First-principles data

CrZn6 in I4/mmm, no. 139 by PBEsol+DMFT → largest persistent d-electron local moment in the paramagnet 1.218 μ_B, largest unscreened (instantaneous) d-shell local moment 2.305 μ_B
(11-20) Zr3NbC2N2 surface in P-6m2, no. 187, 4.8 Å film by PBEsol+DMFT → largest persistent d-electron local moment in the paramagnet 0.093 μ_B, largest unscreened (instantaneous) d-shell local moment 1.664 μ_B, mass enhancement m*/m 1.014
Sr2CaRuO6 in P21/c by PBEsol+DMFT → largest persistent d-electron local moment in the paramagnet 1.395 μ_B, largest unscreened (instantaneous) d-shell local moment 2.083 μ_B
WMo2Ru3 in P-6m2 by PBEsol+DMFT → largest persistent d-electron local moment in the paramagnet 0.108 μ_B, largest unscreened (instantaneous) d-shell local moment 1.775 μ_B
(110) FeIr2Ni8 surface in C2/m, no. 12, 3.4 Å film by PBEsol+DMFT → largest persistent d-electron local moment in the paramagnet 2.795 μ_B, largest unscreened (instantaneous) d-shell local moment 2.920 μ_B
CoPdP in P4/nmm, no. 129, substitutional manganese impurity at the cobalt site, 1 in 8 by PBEsol+DMFT → largest persistent d-electron local moment in the paramagnet 0.441 μ_B, largest unscreened (instantaneous) d-shell local moment 1.901 μ_B
ordered MoVS2.5Se1.5 in P1, no. 1, substitutional indium impurity at the molybdenum site (next to 3 S and 3 Se), 1 in 4 by PBEsol+DMFT → largest persistent d-electron local moment in the paramagnet 0.614 μ_B, largest unscreened (instantaneous) d-shell local moment 1.881 μ_B
V12AuSi3 in Pmmm, Ta substituting for V (site 4 of 5), 1 in 24 by PBEsol+DMFT → largest persistent d-electron local moment in the paramagnet 0.416 μ_B, largest unscreened (instantaneous) d-shell local moment 1.924 μ_B
MnCo3Ni3 in P63/m, no. 176 by PBEsol+DMFT → largest persistent d-electron local moment in the paramagnet 3.310 μ_B, largest unscreened (instantaneous) d-shell local moment 3.529 μ_B
VInF3 in Pm-3m, no. 221, substitutional molybdenum impurity at the vanadium site, 1 in 6 by PBEsol+DMFT → largest persistent d-electron local moment in the paramagnet 2.954 μ_B, largest unscreened (instantaneous) d-shell local moment 2.995 μ_B
Au5Sn in R32, no. 155, substitutional cobalt impurity at the tin site, 1 in 4 by PBEsol+DMFT → largest persistent d-electron local moment in the paramagnet 1.832 μ_B, largest unscreened (instantaneous) d-shell local moment 1.931 μ_B
Ti4CoZn3 in P4/mmm, no. 123, neutral cobalt on the zinc site (next to 8 Ti and 6 Zn), 32-atom cell by PBEsol+DMFT → largest persistent d-electron local moment in the paramagnet 0.799 μ_B, largest unscreened (instantaneous) d-shell local moment 1.736 μ_B